{"formula": "CuAl", "sg": "C2/m", "case": "chlorine displaced off-center from the aluminum lattice site, the 2d Al site, cell with β = 125°", "xc": "RPBE", "remark": "not checked against measurements", "formation energy above that of the most favorable Cl site, at the Cu-rich extreme where the formation energy of a native defect falls to zero [eV]": 0.42, "formation energy above that of the most favorable Cl site, at the Al-rich extreme where the formation energy of a native defect falls to zero [eV]": 1.08, "E_f − E_f,min for Cl sites at mid-range chemical potentials [eV]": 0.68}
{"formula": "zirconium disilicide (ZrSi₂)", "sg": "Cmcm", "case": "chlorine displaced off-center from the zirconium lattice site", "xc": "RPBE", "remark": "not checked against measurements", "formation energy above that of the most favorable Cl site, at the Zr-rich extreme where the formation energy of a native defect falls to zero [eV]": 4.48, "formation energy above that of the most favorable Cl site, at the Si-rich extreme where the formation energy of a native defect falls to zero [eV]": 0.04, "E_f − E_f,min for Cl sites at mid-range chemical potentials [eV]": 2.26}
{"formula": "Al₃Li", "sg": "Pm3̄m", "case": "chlorine displaced off-center from the lithium lattice site", "xc": "GGA-PBEsol", "remark": "not checked against measurements", "formation energy above that of the most favorable Cl site, at the Al-rich extreme where the formation energy of a native defect falls to zero [eV]": 0.78, "formation energy above that of the most favorable Cl site, at the Li-rich extreme where the formation energy of a native defect falls to zero [eV]": 1.23, "E_f − E_f,min for Cl sites at mid-range chemical potentials [eV]": 1.01}
{"formula": "Ni₅Al₃", "sg": "Cmmm", "case": "chlorine interstitial, with the a axis shorter than b", "xc": "r²SCAN", "remark": "not checked against measurements; a host atom left its site as it relaxed; may not be converged with the cell's size", "formation energy above that of the most favorable Cl site, at the Ni-rich extreme where the formation energy of a native defect falls to zero [eV]": 2.29, "formation energy above that of the most favorable Cl site, at the Al-rich extreme where the formation energy of a native defect falls to zero [eV]": 1.97, "E_f − E_f,min for Cl sites at mid-range chemical potentials [eV]": 2.01}
{"formula": "Zr₄Al₃", "sg": "P6/mmm", "case": "chlorine interstitial", "xc": "GGA-PBEsol", "remark": "not checked against measurements; a host atom left its site as it relaxed", "formation energy above that of the most favorable Cl site, at the Zr-rich extreme where the formation energy of a native defect falls to zero [eV]": 1.50, "formation energy above that of the most favorable Cl site, at the Al-rich extreme where the formation energy of a native defect falls to zero [eV]": 0.93, "E_f − E_f,min for Cl sites at mid-range chemical potentials [eV]": 0.71}
{"formula": "Al₅W", "sg": "P6₃22", "case": "chlorine substitutional on aluminum, the 2b Al site", "xc": "RPBE", "remark": "not checked against measurements", "formation energy above that of the most favorable Cl site, at the Al-rich extreme where the formation energy of a native defect falls to zero [eV]": 1.71, "formation energy above that of the most favorable Cl site, at the W-rich extreme where the formation energy of a native defect falls to zero [eV]": 0.56, "E_f − E_f,min for Cl sites at mid-range chemical potentials [eV]": 0.56}
{"formula": "Al8Mo3", "sg": "C2/m", "case": "Cl on Al's site, the 4i Al site whose nearest neighbor is Mo at 2.55 Å, cell with β = 101°", "xc": "GGA-PBEsol", "remark": "not checked against measurements", "formation energy above that of the most favorable Cl site, at the Al-rich extreme where the formation energy of a native defect falls to zero [eV]": 2.74, "formation energy above that of the most favorable Cl site, at the Mo-rich extreme where the formation energy of a native defect falls to zero [eV]": 0.44, "E_f − E_f,min for Cl sites at mid-range chemical potentials [eV]": 1.07}
{"formula": "copper dialuminide (CuAl₂)", "sg": "I4/mcm", "case": "chlorine interstitial", "xc": "RPBE", "remark": "not checked against measurements", "formation energy above that of the most favorable Cl site, at the Cu-rich extreme where the formation energy of a native defect falls to zero [eV]": 0.36, "formation energy above that of the most favorable Cl site, at the Al-rich extreme where the formation energy of a native defect falls to zero [eV]": 0.00, "E_f − E_f,min for Cl sites at mid-range chemical potentials [eV]": 0.17}
{"formula": "calcium monosilicide (CaSi)", "sg": "Cmcm", "case": "chlorine displaced off-center from the calcium lattice site", "xc": "r²SCAN", "remark": "not checked against measurements", "formation energy above that of the most favorable Cl site, at the Ca-rich extreme where the formation energy of a native defect falls to zero [eV]": 4.39, "formation energy above that of the most favorable Cl site, at the Si-rich extreme where the formation energy of a native defect falls to zero [eV]": 0.00, "E_f − E_f,min for Cl sites at mid-range chemical potentials [eV]": 1.81}
{"formula": "Ru2Si", "sg": "Pnma", "case": "Cl on Si's site", "xc": "r²SCAN", "remark": "not checked against measurements", "formation energy above that of the most favorable Cl site, at the Ru-rich extreme where the formation energy of a native defect falls to zero [eV]": 0.00, "formation energy above that of the most favorable Cl site, at the Si-rich extreme where the formation energy of a native defect falls to zero [eV]": 1.19, "E_f − E_f,min for Cl sites at mid-range chemical potentials [eV]": 0.15}
{"formula": "Zr₃Al", "sg": "Pm3̄m", "case": "chlorine displaced off-center from the zirconium lattice site", "xc": "r²SCAN", "remark": "not checked against measurements", "formation energy above that of the most favorable Cl site, at the Zr-rich extreme where the formation energy of a native defect falls to zero [eV]": 0.65, "formation energy above that of the most favorable Cl site, at the Al-rich extreme where the formation energy of a native defect falls to zero [eV]": 0.00, "E_f − E_f,min for Cl sites at mid-range chemical potentials [eV]": 0.00}
{"formula": "tungsten (W)", "sg": "Im3̄m", "case": "chlorine interstitial", "xc": "RPBE", "remark": "not checked against measurements; may not be converged with the cell's size", "defect formation energy relative to the lowest-energy Cl site [eV]": 3.68}
{"formula": "Al2Y", "sg": "Fd-3m", "case": "off-center Cl on Al's site", "xc": "r²SCAN", "remark": "not checked against measurements", "formation energy above that of the most favorable Cl site, at the Al-rich extreme where the formation energy of a native defect falls to zero [eV]": 2.14, "formation energy above that of the most favorable Cl site, at the Y-rich extreme where the formation energy of a native defect falls to zero [eV]": 0.00, "E_f − E_f,min for Cl sites at mid-range chemical potentials [eV]": 0.13}
{"formula": "scandium trialuminide (Al₃Sc)", "sg": "Pm3̄m", "case": "chlorine substitutional on aluminum", "xc": "RPBE", "remark": "not checked against measurements", "formation energy above that of the most favorable Cl site, at the Al-rich extreme where the formation energy of a native defect falls to zero [eV]": 0.80, "formation energy above that of the most favorable Cl site, at the Sc-rich extreme where the formation energy of a native defect falls to zero [eV]": 0.00, "E_f − E_f,min for Cl sites at mid-range chemical potentials [eV]": 0.00}
{"formula": "ZrAl", "sg": "Cmcm", "case": "chlorine displaced off-center from the aluminum lattice site", "xc": "GGA-PBEsol", "remark": "not checked against measurements", "formation energy above that of the most favorable Cl site, at the Zr-rich extreme where the formation energy of a native defect falls to zero [eV]": 0.00, "formation energy above that of the most favorable Cl site, at the Al-rich extreme where the formation energy of a native defect falls to zero [eV]": 0.01, "E_f − E_f,min for Cl sites at mid-range chemical potentials [eV]": 0.00}
{"formula": "Al₂Lu", "sg": "Fd3̄m", "case": "chlorine interstitial", "xc": "GGA-PBEsol", "remark": "not checked against measurements", "formation energy above that of the most favorable Cl site, at the Al-rich extreme where the formation energy of a native defect falls to zero [eV]": 1.96, "formation energy above that of the most favorable Cl site, at the Lu-rich extreme where the formation energy of a native defect falls to zero [eV]": 1.48, "E_f − E_f,min for Cl sites at mid-range chemical potentials [eV]": 0.97}
{"formula": "MoSi2", "sg": "I4/mmm", "case": "Cl on Si's site", "xc": "RPBE", "remark": "not checked against measurements", "formation energy above that of the most favorable Cl site, at the Mo-rich extreme where the formation energy of a native defect falls to zero [eV]": 0.00, "formation energy above that of the most favorable Cl site, at the Si-rich extreme where the formation energy of a native defect falls to zero [eV]": 2.19, "E_f − E_f,min for Cl sites at mid-range chemical potentials [eV]": 0.00}
{"formula": "diplatinum silicide (Pt₂Si)", "sg": "I4/mmm", "case": "chlorine substitutional on platinum", "xc": "GGA-PBEsol", "remark": "not checked against measurements", "formation energy above that of the most favorable Cl site, at the Pt-rich extreme where the formation energy of a native defect falls to zero [eV]": 1.04, "formation energy above that of the most favorable Cl site, at the Si-rich extreme where the formation energy of a native defect falls to zero [eV]": 0.00, "E_f − E_f,min for Cl sites at mid-range chemical potentials [eV]": 0.00}
{"formula": "pentamolybdenum trisilicide (Mo₅Si₃)", "sg": "I4/mcm", "case": "chlorine substitutional on silicon, the 4a Si site", "xc": "GGA-PBEsol", "remark": "not checked against measurements", "formation energy above that of the most favorable Cl site, at the Mo-rich extreme where the formation energy of a native defect falls to zero [eV]": 0.71, "formation energy above that of the most favorable Cl site, at the Si-rich extreme where the formation energy of a native defect falls to zero [eV]": 2.26, "E_f − E_f,min for Cl sites at mid-range chemical potentials [eV]": 0.91}
{"formula": "dinickel silicide (Ni₂Si)", "sg": "Pnma", "case": "chlorine substitutional on nickel, the 4c Ni site whose nearest neighbor is Si at 2.32 Å", "xc": "GGA-PBEsol", "remark": "not checked against measurements", "formation energy above that of the most favorable Cl site, at the Ni-rich extreme where the formation energy of a native defect falls to zero [eV]": 2.55, "formation energy above that of the most favorable Cl site, at the Si-rich extreme where the formation energy of a native defect falls to zero [eV]": 0.00, "E_f − E_f,min for Cl sites at mid-range chemical potentials [eV]": 0.91}
{"formula": "IrAl", "sg": "Pm3̄m", "case": "chlorine substitutional on iridium", "xc": "GGA-PBEsol", "remark": "not checked against measurements", "formation energy above that of the most favorable Cl site, at the Ir-rich extreme where the formation energy of a native defect falls to zero [eV]": 0.00, "formation energy above that of the most favorable Cl site, at the Al-rich extreme where the formation energy of a native defect falls to zero [eV]": 0.00, "E_f − E_f,min for Cl sites at mid-range chemical potentials [eV]": 0.00}
{"formula": "Al₂Ca", "sg": "Fd3̄m", "case": "chlorine substitutional on calcium", "xc": "GGA-PBEsol", "remark": "not checked against measurements", "formation energy above that of the most favorable Cl site, at the Al-rich extreme where the formation energy of a native defect falls to zero [eV]": 0.00, "formation energy above that of the most favorable Cl site, at the Ca-rich extreme where the formation energy of a native defect falls to zero [eV]": 2.46, "E_f − E_f,min for Cl sites at mid-range chemical potentials [eV]": 0.95}
{"formula": "titanium trialuminide (Al₃Ti)", "sg": "I4/mmm", "case": "chlorine substitutional on aluminum, the 4d Al site, D022 structure", "xc": "r²SCAN", "remark": "not checked against measurements", "formation energy above that of the most favorable Cl site, at the Al-rich extreme where the formation energy of a native defect falls to zero [eV]": 0.84, "formation energy above that of the most favorable Cl site, at the Ti-rich extreme where the formation energy of a native defect falls to zero [eV]": 0.44, "E_f − E_f,min for Cl sites at mid-range chemical potentials [eV]": 0.44}
{"formula": "Al₂La", "sg": "Fd3̄m", "case": "chlorine interstitial", "xc": "r²SCAN", "remark": "not checked against measurements", "formation energy above that of the most favorable Cl site, at the Al-rich extreme where the formation energy of a native defect falls to zero [eV]": 2.87, "formation energy above that of the most favorable Cl site, at the La-rich extreme where the formation energy of a native defect falls to zero [eV]": 1.90, "E_f − E_f,min for Cl sites at mid-range chemical potentials [eV]": 1.55}
{"formula": "zirconium trialuminide (Al₃Zr)", "sg": "Pm3̄m", "case": "chlorine substitutional on zirconium", "xc": "GGA-PBEsol", "remark": "not checked against measurements", "formation energy above that of the most favorable Cl site, at the Al-rich extreme where the formation energy of a native defect falls to zero [eV]": 0.00, "formation energy above that of the most favorable Cl site, at the Zr-rich extreme where the formation energy of a native defect falls to zero [eV]": 0.21, "E_f − E_f,min for Cl sites at mid-range chemical potentials [eV]": 0.00}
{"formula": "CoSi", "sg": "P213", "case": "off-center Cl on Co's site", "xc": "r²SCAN", "remark": "not checked against measurements", "formation energy above that of the most favorable Cl site, at the Co-rich extreme where the formation energy of a native defect falls to zero [eV]": 3.49, "formation energy above that of the most favorable Cl site, at the Si-rich extreme where the formation energy of a native defect falls to zero [eV]": 0.14, "E_f − E_f,min for Cl sites at mid-range chemical potentials [eV]": 1.81}